DFT results

| crystal | system | functional | remark | result |
|---|---|---|---|---|
| unsupported 5-cation-layer HfO$_{2}$ (111) slab cleaved from the monoclinic P21/c phase | with 4 NH in place of 4 O per face in a 49 Å² surface unit cell | r²SCAN+rVV10 | not checked against measurements; sensitive to the arrangement of H; the k-mesh can miss a band edge | ionisation energy (mean of both faces) 5.12 eV; electron affinity (mean of both faces) 1.13 eV; calculated band gap (counting any surface states) 4.0 eV |
| freestanding (100)-oriented cubic fluorite CeO$_{2}$ (Fm-3m) film 5 cation layers thick | adsorbate-free | r²SCAN+rVV10 | not checked against measurements; the k-mesh can miss a band edge | ionisation energy (mean of both faces) 7.19 eV; electron affinity (mean of both faces) 5.29 eV; calculated band gap (counting any surface states) 1.9 eV |
| unsupported 6-cation-layer Hf$_{0.5}$Zr$_{0.5}$O$_{2}$ (001) slab cleaved from the monoclinic P21/c phase | alternately stacked Hf and Zr planes, NH replacing O at a coverage of 1 per 27 Å² cell on each face | r²SCAN+rVV10 | the same calculation in HSE06 missed its lab check; sensitive to the arrangement of H; the k-mesh can miss a band edge | ionisation energy (from the bulk band edge, face with the higher vacuum level) 6.75 eV; ionisation energy (from the bulk band edge, face with the lower vacuum level) 6.62 eV |
| freestanding GaN thin film with (10-10) orientation and 6 cation layers derived from the wurtzite structure (P63mc) | bare slab subjected to a biaxial strain of -2% | r²SCAN+rVV10 | not checked against measurements; the k-mesh can miss a band edge | ionisation energy (mean of both faces) 5.83 eV; electron affinity (mean of both faces) 3.91 eV; calculated band gap (counting any surface states) 1.9 eV |
| a free-standing (010) film of 7 cation layers cut from polar orthorhombic (Pca21) ZrO2 | polar axis c, bare | HSE06 on r²SCAN+rVV10 geometries | this method missed its lab check; the k-mesh can miss a band edge | ionisation energy (from the bulk band edge, face with the higher vacuum level) 8.44 eV; ionisation energy (from the bulk band edge, face with the lower vacuum level) 8.32 eV |
| free-standing (001) slab of polar orthorhombic (Pca21) Hf$_{0.5}$Zr$_{0.5}$O$_{2}$ with 6 cation layers | polar axis c, Hf and Zr in alternate planes, 1×2 cell, with 2 × (OH⁻ added on the positive face and H⁺ added on the negative face), doped with 1 Ti for Hf per 53 Å² cell, dopants in the outermost cation layer at the polarization's positive face | one-shot HSE06 on r²SCAN+rVV10 orbitals and geometries | not checked against measurements; sensitive to the arrangement of H; the k-mesh can miss a band edge | ionisation energy (polarization's positive face) 7.54 eV; ionisation energy (polarization's negative face) 6.68 eV; electron affinity (polarization's positive face) 2.35 eV; electron affinity (polarization's negative face) 1.49 eV; calculated band gap (counting any surface states) 5.2 eV |
| free-standing (001) slab of polar orthorhombic (Pca21) HfO$_{2}$ with 6 cation layers | polar axis c, 1×2 cell, with 2 × (OH⁻ added on the positive face and H⁺ added on the negative face), doped with 1 Y for Hf and 1 interstitial H per 52 Å² cell, dopants in the outermost cation layer at the polarization's positive face | r²SCAN+rVV10 | not checked against measurements; sensitive to the arrangement of H; the k-mesh can miss a band edge | ionisation energy (polarization's positive face) 6.29 eV; ionisation energy (polarization's negative face) 5.77 eV; electron affinity (polarization's positive face) 2.17 eV; electron affinity (polarization's negative face) 1.65 eV; calculated band gap (counting any surface states) 4.1 eV |
| a free-standing (001) film of 6 cation layers cut from α-PbO2-type (Pbcn) GeO2 | indexed on a 4.3 × 5.3 × 4.8 Å cell, bare | one-shot HSE06 on r²SCAN+rVV10 orbitals and geometries | this method missed its lab check; the k-mesh can miss a band edge | ionisation energy (from the bulk band edge, mean of both faces) 8.95 eV |
| free-standing α-Al$_{2}$O$_{3}$(0001) thin film (corundum, R-3c, 8 cation layers) | Miller indices referred to a 4.8 × 4.8 × 13.0 Å cell, 3 H$_{2}$O adsorbed per 20 Å² surface cell on each side | r²SCAN+rVV10 | not checked against measurements; sensitive to the arrangement of H; the k-mesh can miss a band edge | ionisation energy (mean of both faces) 5.49 eV |
| freestanding (100)-oriented brookite (Pbca) TiO$_{2}$ film 6 cation layers thick | Miller indices referred to a 9.2 × 5.4 × 5.1 Å cell, 4 H$_{2}$O adsorbed per 28 Å² surface cell on each side | one-shot HSE06 on r²SCAN+rVV10 orbitals and geometries | this method missed its lab check; some molecules are loosely bound and turn easily; sensitive to the arrangement of H; the k-mesh can miss a band edge | ionisation energy (from the bulk band edge, mean of both faces) 7.33 eV |
| free-standing α-Ga$_{2}$O$_{3}$(11-20) thin film (corundum, R-3c, 2 cation layers) | pristine surface, indexed using lattice parameters 5.0, 5.0 and 13.4 Å | one-shot HSE06 on r²SCAN+rVV10 orbitals and geometries | not checked against measurements; it may have no barrier to the lower form; only metastable; the k-mesh can miss a band edge | ionisation energy (mean of both faces) 8.06 eV; electron affinity (mean of both faces) 4.87 eV; calculated band gap (counting any surface states) 3.2 eV |
| free-standing rock-salt (Fm-3m) AlN(100) slab with 8 cation layers | adsorbate-free | r²SCAN+rVV10 | the same calculation in HSE06 missed its lab check; the k-mesh can miss a band edge | ionisation energy (from the bulk band edge, mean of both faces) 4.84 eV |
| free-standing (0001) film of 10 cation layers cut from layered hexagonal (P63/mmc) ZnO | pristine surface, indexed using lattice parameters 3.4, 3.4 and 4.4 Å | one-shot HSE06 on r²SCAN+rVV10 orbitals and geometries | this method missed its lab check; the k-mesh can miss a band edge | ionisation energy (from the bulk band edge, mean of both faces) 6.69 eV |
| a free-standing (001) film of 6 cation layers cut from polar orthorhombic (Pca21) HfO2 | polar axis c, 1×2 cell, with 2 × (OH⁻ added on the positive face and H⁺ added on the negative face), doped with 1 Al for Hf and 1 interstitial H per 52 Å² cell, dopants in the outermost cation layer at the polarization's negative face | one-shot HSE06 on r²SCAN+rVV10 orbitals and geometries | not checked against measurements; sensitive to the arrangement of H; the k-mesh can miss a band edge | ionisation energy (polarization's positive face) 7.46 eV; ionisation energy (polarization's negative face) 7.57 eV; electron affinity (polarization's positive face) 1.97 eV; electron affinity (polarization's negative face) 2.08 eV; calculated band gap (counting any surface states) 5.5 eV |
| a free-standing (001) film of 6 cation layers cut from polar orthorhombic (Pca21) HfO2 | polar axis c, 1×2 cell, with 2 × (OH⁻ added on the positive face and H⁺ added on the negative face), doped with 2 In for Hf and 1 O vacancy per 52 Å² cell, dopants in the outermost cation layer at the polarization's positive face | r²SCAN+rVV10 | not checked against measurements; includes a lasting rearrangement of the host; sensitive to the arrangement of H; the k-mesh can miss a band edge | ionisation energy (polarization's positive face) 7.45 eV; ionisation energy (polarization's negative face) 5.68 eV; electron affinity (polarization's positive face) 4.08 eV; electron affinity (polarization's negative face) 2.30 eV; calculated band gap (counting any surface states) 3.4 eV |